DFT results

We ran DD-r2SCANH on the point defect Br_Cl in Tl₂ReCl₆ (space group Fm3̄m) (1 in 24) (remark: not the ground state) and found that its calculated widest band gap in the vicinity of the Fermi level is 3.046 eV, its calculated E_LUMO − E_HOMO is 3.046 eV, its total magnetic moment per cell is 10 μB and its highest spin magnetic moment among all atomic sites is 2.699 μB.
When the point defect Ga_Cr in Cu₂CrSe₄ (space group P4̄2m) (1 in 4) is calculated with HSE06 hybrid DFT, the calculated widest band gap in the vicinity of the Fermi level is 0.739 eV and the calculated E_LUMO − E_HOMO is 0.000 eV.
We ran HSE06 hybrid DFT on the point defect P_Se in AgAl₃As₂Se₂ (space group P4̄m2) (1 in 8) (remark: doubtful: a missing or small moment may come from starting with too little spin, or none) and found that its calculated widest band gap in the vicinity of the Fermi level is 1.548 eV, its total magnetic moment per cell is 0.000 μB and its highest spin magnetic moment among all atomic sites is 0.000 μB.
We ran LC-ωPBE on K₂RuF₂Cl₄ (space group C2/m) and found that its calculated widest band gap in the vicinity of the Fermi level is 8.286 eV, its calculated E_LUMO − E_HOMO is 8.286 eV and its highest spin magnetic moment among all atomic sites is 1.390 μB.
When a neutral S interstitial in Sb6S2Te7 (space group P-1) (30-atom cell) is calculated with HSE06+D3(BJ), the calculated widest band gap in the vicinity of the Fermi level is 0.394 eV and the calculated E_LUMO − E_HOMO is 0.394 eV.
We ran DFT-LDA on the point defect V_O[0] (site 3 of 4) in Sc₃GaO₆ (space group Cmc2₁) (40-atom cell) and found that its calculated widest band gap in the vicinity of the Fermi level is 2.781 eV and its calculated E_LUMO − E_HOMO is 0.826 eV.
We ran HSE06 hybrid DFT on Mg substituting for Si (site 1 of 2) in SiO2 (space group C2/m) (1 in 12) and found that its calculated widest band gap in the vicinity of the Fermi level is 5.595 eV, its total magnetic moment per cell is 2 μB and its highest spin magnetic moment among all atomic sites is 0.341 μB. Measurements on undoped SiO2 (phase not stated) find a band gap of 9.0 eV (indirect).
We ran DFT-LDA on Sr₂TlSbO₆ (space group R3̄) and found that its calculated widest band gap in the vicinity of the Fermi level is 1.135 eV and its calculated E_LUMO − E_HOMO is 1.135 eV.